shorted FeCAP made of (111)-oriented Pca21 Hf$_{0.5}$Zr$_{0.5}$O$_2$ and Ru(0001) electrodes, 6 cation planes thick, ordered alloy, hcp Ru strained to fit the film, abrupt single-domain model, polarization counted from cubic fluorite, with Mo in place of all the outermost cations and 1 O added for each outermost cation at its top interface, polarized toward the top interface
functional: LDA on r2SCAN+rVV10 geometries
remark: the same calculation in HSE06 missed its lab check; rough, as the potential in the film isn't linear; the film became distorted at an interface
electron barrier (interface that the polarization points away from): 1.67 eV
electron barrier (interface that the polarization points toward): 1.95 eV
hole barrier (interface that the polarization points away from): 2.39 eV
hole barrier (interface that the polarization points toward): 2.11 eV

a shorted capacitor of polar (Pca21) ZrO2 (001) between Ti-ended TiN(111) electrodes, 8 cation planes thick, rock-salt TiN strained to fit the film, abrupt single-domain model, polarization counted from cubic fluorite, with 1/2 O added and 1/2 H added for each outermost cation at its top interface, polarized toward the top interface
functional: spin-polarized r2SCAN+rVV10 on geometries relaxed without spin
remark: the same calculation in HSE06 missed its lab check
electron barrier (interface that the polarization points away from): 0.84 eV
electron barrier (interface that the polarization points toward): 0.68 eV
hole barrier (interface that the polarization points away from): 3.61 eV
hole barrier (interface that the polarization points toward): 3.77 eV

shorted FeCAP made of (001)-oriented Pca21 Hf$_{0.5}$Zr$_{0.5}$O$_2$ and W(110) electrodes, 8 cation planes thick, ordered alloy, bcc W strained to fit the film, single domain, polarization counted from cubic fluorite, with Sn in place of all the outermost cations at its top interface, polarized away from the top interface
functional: RPBE on r2SCAN+rVV10 geometries
remark: the same calculation in HSE06 missed its lab check; an interface reacted
electron barrier (interface that the polarization points away from): 2.12 eV
electron barrier (interface that the polarization points toward): 1.89 eV
hole barrier (interface that the polarization points away from): 2.04 eV
hole barrier (interface that the polarization points toward): 2.27 eV

a shorted capacitor of tetragonal (P4mm) PbTiO3 (001) between NbO2-ended SrNbO3(001) electrodes, 17 cation planes thick, ending in PbO, cubic perovskite SrNbO3 strained to fit the film, started as one domain, polarity named as it started
functional: HSE06 band edges on the r2SCAN+rVV10 line-up
remark: this method missed its lab check; the film split into two opposed domains, so its polarization and field are only means; the relaxation didn't fully converge; sensitive to the k-mesh; sensitive to spin; carriers spilled into the film in r2SCAN+rVV10, so barriers and fields reflect a pinned band edge, not the interface; rough, as the potential in the film isn't linear
electron barrier (interface that the polarization points away from): -0.03 eV
electron barrier (interface that the polarization points toward): -0.21 eV
hole barrier (interface that the polarization points away from): 2.80 eV
hole barrier (interface that the polarization points toward): 2.98 eV

a shorted capacitor of wurtzite Al0.67Sc0.33N (0001) between Mo(110) electrodes, 8 cation planes thick, ordered alloy with zigzag chains of the rarer cation, at +1% biaxial strain, bcc Mo strained to fit the film, abrupt single-domain model
functional: RPBE on r2SCAN+rVV10 geometries
remark: the same calculation in HSE06 missed its lab check
electron barrier (interface that the polarization points away from): 0.80 eV
electron barrier (interface that the polarization points toward): 1.10 eV
hole barrier (interface that the polarization points away from): 1.99 eV
hole barrier (interface that the polarization points toward): 1.68 eV

short-circuited RuAl(110)/Hf$_{0.5}$Zr$_{0.5}$O$_2$(001)/RuAl(110) capacitor with a ferroelectric Pca2_1 film, 8 cation planes thick, ordered alloy, CsCl-type RuAl strained to fit the film, abrupt single-domain model, polarization counted from cubic fluorite, with 1/2 F added for each outermost cation at its top interface, polarized away from the top interface
functional: PBEsol on r2SCAN+rVV10 geometries
remark: the same calculation in HSE06 missed its lab check
electron barrier (interface that the polarization points away from): 1.32 eV
electron barrier (interface that the polarization points toward): 1.48 eV
hole barrier (interface that the polarization points away from): 2.72 eV
hole barrier (interface that the polarization points toward): 2.57 eV

a shorted capacitor of tetragonal (P42/nmc) HfO2 (100) between Rh(110) electrodes, 8 cation planes thick, clamped to the polar phase's lattice, pseudocubic indices, fourfold axis in the plane along the polar phase's long axis, fcc Rh strained to fit the film, abrupt single-domain model
functional: TASK on r2SCAN+rVV10 geometries
remark: the same calculation in HSE06 missed its lab check
electron barrier (mean of both interfaces): 2.72 eV
hole barrier (mean of both interfaces): 3.32 eV

a shorted capacitor of tetragonal (P4mm) PbTiO3 (001) between Au(001) electrodes, 16 cation planes thick, ending in TiO2 below and PbO above, fcc Au strained to fit the film, abrupt single-domain model, polarized toward the top interface
functional: r2SCAN+rVV10
remark: the same calculation in HSE06 missed its lab check; the electrode is strained by up to 5.7%
electron barrier (interface that the polarization points away from): 1.20 eV
electron barrier (interface that the polarization points toward): 0.38 eV
hole barrier (interface that the polarization points away from): 0.80 eV
hole barrier (interface that the polarization points toward): 1.62 eV

short-circuited metal-ferroelectric-metal stack of orthorhombic Pca2_1 ZrO$_2$(001) with SrO-terminated SrVO$_3$(001) on both sides, 8 cation planes thick, cubic perovskite SrVO3 strained to fit the film, abrupt single-domain model, polarization counted from cubic fluorite
functional: spin-polarized r2SCAN+rVV10 on geometries relaxed without spin
remark: the same calculation in HSE06 missed its lab check; the electrode is strained by up to 6.3%; sensitive to spin
electron barrier (interface that the polarization points toward): 2.31 eV
hole barrier (interface that the polarization points toward): 2.09 eV

polar tetragonal (P4mm) PbZr$_{0.5}$Ti$_{0.5}$O$_3$(001) slab between the (001) faces of two short-circuited palladium electrodes, 16 cation planes thick, ending in (Zr,Ti)O2 below and PbO above, ordered alloy, fcc Pd strained to fit the film, single domain, polarized toward the top interface
functional: TASK on r2SCAN+rVV10 geometries
remark: the same calculation in HSE06 missed its lab check; sensitive to the k-mesh; sensitive to spin
electron barrier (interface that the polarization points away from): 2.17 eV
electron barrier (interface that the polarization points toward): 2.35 eV
hole barrier (interface that the polarization points away from): 1.24 eV
hole barrier (interface that the polarization points toward): 1.05 eV

bottom Pt(111) / wurtzite Al$_{0.67}$Sc$_{0.33}$N (0001) / top Au(111) capacitor at short circuit, 8 cation planes thick, ordered alloy with zigzag chains of the rarer cation, fcc Pt and fcc Au strained to fit the film, abrupt single-domain model, polarized toward the top interface
functional: r2SCAN+rVV10
remark: the same calculation in HSE06 missed its lab check
electron barrier (interface that the polarization points away from): 1.76 eV
electron barrier (interface that the polarization points toward): 1.45 eV
hole barrier (interface that the polarization points away from): 1.41 eV
hole barrier (interface that the polarization points toward): 1.73 eV

shorted FeCAP made of (001)-oriented Pca21 Hf$_{0.5}$Zr$_{0.5}$O$_2$ and Nb(110) electrodes, 8 cation planes thick, ordered alloy, bcc Nb strained to fit the film, abrupt single-domain model, polarization counted from cubic fluorite
functional: PBEsol on r2SCAN+rVV10 geometries
remark: the same calculation in HSE06 missed its lab check
electron barrier (interface that the polarization points toward): 0.85 eV

w-Al$_{0.67}$Sc$_{0.33}$N(0001) capacitor (Pd(110) electrodes, shorted, V = 0), 8 cation planes thick, ordered alloy with zigzag chains of the rarer cation, fcc Pd strained to fit the film, abrupt single-domain model
functional: PBEsol with a finer k-mesh on r2SCAN+rVV10 geometries
remark: the same calculation in HSE06 missed its lab check; the electrode is strained by up to 5.6%; an electrode reconstructed
electron barrier (interface that the polarization points away from): 1.85 eV
electron barrier (interface that the polarization points toward): 1.15 eV
hole barrier (interface that the polarization points away from): 0.70 eV
hole barrier (interface that the polarization points toward): 1.40 eV

MFM capacitor of tetragonal (P4mm) PbZr$_{0.5}$Ti$_{0.5}$O$_3$ (001) with its TiC(001) top and bottom electrodes shorted, 17 cation planes thick, ending in (Zr,Ti)O2, ordered alloy, rock-salt TiC strained to fit the film, abrupt single-domain model
functional: LDA on r2SCAN+rVV10 geometries
remark: the same calculation in HSE06 missed its lab check; the electrode is strained by up to 7.7%; carriers spilled into the film in r2SCAN+rVV10, so barriers and fields reflect a pinned band edge, not the interface
electron barrier (interface that the polarization points away from): 0.84 eV
electron barrier (interface that the polarization points toward): -0.21 eV
hole barrier (interface that the polarization points away from): 1.52 eV
hole barrier (interface that the polarization points toward): 2.57 eV

orthorhombic (Pca2_1) HfO$_2$(001) ferroelectric capacitor with Ti-terminated TiB$_2$(0001) electrodes at zero bias, 8 cation planes thick, AlB2-type TiB2 strained to fit the film, abrupt single-domain model, polarization counted from cubic fluorite
functional: PBEsol with a finer k-mesh on r2SCAN+rVV10 geometries
remark: the same calculation in HSE06 missed its lab check
electron barrier (interface that the polarization points away from): 0.93 eV
electron barrier (interface that the polarization points toward): 0.60 eV
hole barrier (interface that the polarization points away from): 3.42 eV
hole barrier (interface that the polarization points toward): 3.75 eV

short-circuited metal-ferroelectric-metal stack of orthorhombic Pca2_1 Hf$_{0.5}$Zr$_{0.5}$O$_2$(001) with SrO-terminated SrVO$_3$(001) on both sides, 8 cation planes thick, ordered alloy, cubic perovskite SrVO3 strained to fit the film, abrupt single-domain model, polarization counted from cubic fluorite
functional: PBEsol on r2SCAN+rVV10 geometries
remark: the same calculation in HSE06 missed its lab check; the electrode is strained by up to 6.8%; sensitive to spin
electron barrier (interface that the polarization points away from): 1.31 eV
electron barrier (interface that the polarization points toward): 2.04 eV
hole barrier (interface that the polarization points away from): 2.74 eV
hole barrier (interface that the polarization points toward): 2.01 eV

a shorted capacitor of wurtzite Al0.86Sc0.14N (0001) between Nb-ended NbN(111) electrodes, 8 cation planes thick, ordered alloy with zigzag chains of the rarer cation, rock-salt NbN strained to fit the film, abrupt single-domain model
functional: PBEsol on r2SCAN+rVV10 geometries
remark: the same calculation in HSE06 missed its lab check
electron barrier (interface that the polarization points away from): 0.90 eV
electron barrier (interface that the polarization points toward): 1.80 eV
hole barrier (interface that the polarization points away from): 2.56 eV
hole barrier (interface that the polarization points toward): 1.65 eV

a shorted capacitor of polar (Pca21) Hf0.5Zr0.5O2 (001) between Mo(110) electrodes, 8 cation planes thick, ordered alloy, bcc Mo strained to fit the film, abrupt single-domain model, polarization counted from cubic fluorite, with Sr in place of all the outermost cations and 1 O removed for each outermost cation at its top interface, polarized toward the top interface
functional: PBEsol on r2SCAN+rVV10 geometries
remark: the same calculation in HSE06 missed its lab check; the film became distorted at an interface
electron barrier (interface that the polarization points away from): 1.66 eV
electron barrier (interface that the polarization points toward): 2.32 eV
hole barrier (interface that the polarization points away from): 2.41 eV
hole barrier (interface that the polarization points toward): 1.75 eV

polar tetragonal (P4mm) PbTiO$_3$(001) slab between the (001) faces of two short-circuited silver electrodes, 16 cation planes thick, ending in TiO2 below and PbO above, fcc Ag strained to fit the film, abrupt single-domain model, polarized toward the top interface, reached by spontaneous reversal from the opposite polarity
functional: PBEsol on r2SCAN+rVV10 geometries
remark: the same calculation in HSE06 missed its lab check; the electrode is strained by up to 5.0%; sensitive to the k-mesh; a band edge is near the Fermi level in r2SCAN+rVV10, so carriers may spill into the film
electron barrier (interface that the polarization points away from): 0.90 eV
electron barrier (interface that the polarization points toward): 0.09 eV
hole barrier (interface that the polarization points away from): 0.75 eV
hole barrier (interface that the polarization points toward): 1.56 eV

MFM capacitor of tetragonal (P4mm) PbZr$_{0.5}$Ti$_{0.5}$O$_3$ (001) with its TiN(001) top and bottom electrodes shorted, 17 cation planes thick, ending in PbO, ordered alloy, rock-salt TiN strained to fit the film, abrupt single-domain model
functional: RPBE on r2SCAN+rVV10 geometries
remark: the same calculation in HSE06 missed its lab check; the electrode is strained by up to 5.5%; sensitive to spin; a band edge is near the Fermi level in r2SCAN+rVV10, so carriers may spill into the film; electrons in the film probably pin an interface's barrier
electron barrier (interface that the polarization points away from): 0.02 eV
electron barrier (interface that the polarization points toward): 0.45 eV
hole barrier (interface that the polarization points away from): 2.46 eV
hole barrier (interface that the polarization points toward): 2.03 eV

w-Zn$_{0.67}$Mg$_{0.33}$O(0001) capacitor (Rh(111) electrodes, shorted, V = 0), 8 cation planes thick, ordered alloy with zigzag chains of the rarer cation, fcc Rh strained to fit the film, abrupt single-domain model
functional: PBEsol on r2SCAN+rVV10 geometries
remark: the same calculation in HSE06 missed its lab check; a band edge is near the Fermi level in r2SCAN+rVV10, so carriers may spill into the film
electron barrier (interface that the polarization points away from): -0.06 eV
electron barrier (interface that the polarization points toward): 0.50 eV
hole barrier (interface that the polarization points away from): 1.68 eV
hole barrier (interface that the polarization points toward): 1.11 eV

short-circuited CoSi$_2$(001)/Hf$_{0.5}$Zr$_{0.5}$O$_2$(001)/CoSi$_2$(001) capacitor with a ferroelectric Pca2_1 film and Si-terminated electrodes, 8 cation planes thick, ordered alloy, fluorite-type CoSi2 strained to fit the film, abrupt single-domain model, polarization counted from cubic fluorite, with 1/2 O added for each outermost cation at its top interface, polarized toward the top interface
functional: r2SCAN+rVV10
remark: the same calculation in HSE06 missed its lab check; the electrode is strained by up to 5.1%
electron barrier (interface that the polarization points away from): 1.47 eV
electron barrier (interface that the polarization points toward): 1.04 eV
hole barrier (interface that the polarization points away from): 3.12 eV
hole barrier (interface that the polarization points toward): 3.54 eV

shorted metal/ZnO/metal structure ((0001)-oriented wurtzite film, Zr(0001) electrodes), 8 cation planes thick, hcp Zr strained to fit the film, single domain
functional: r2SCAN+rVV10
remark: the same calculation in HSE06 missed its lab check; an interface reacted; sensitive to the k-mesh; a band edge is near the Fermi level in r2SCAN+rVV10, so carriers may spill into the film
electron barrier (interface that the polarization points away from): -0.18 eV
electron barrier (interface that the polarization points toward): -0.27 eV
hole barrier (interface that the polarization points away from): 1.37 eV
hole barrier (interface that the polarization points toward): 1.46 eV

orthorhombic (Pca2_1) Hf$_{0.5}$Zr$_{0.5}$O$_2$(001) ferroelectric capacitor with N-terminated TiN(111) electrodes at zero bias, 8 cation planes thick, ordered alloy, rock-salt TiN strained to fit the film, abrupt single-domain model, polarization counted from cubic fluorite, with 1/2 H added for each outermost cation at its top interface, polarized toward the top interface
functional: r2SCAN+rVV10
remark: the same calculation in HSE06 missed its lab check; an electrode reconstructed
electron barrier (interface that the polarization points away from): 2.67 eV
electron barrier (interface that the polarization points toward): 3.93 eV
hole barrier (interface that the polarization points away from): 1.98 eV
hole barrier (interface that the polarization points toward): 0.71 eV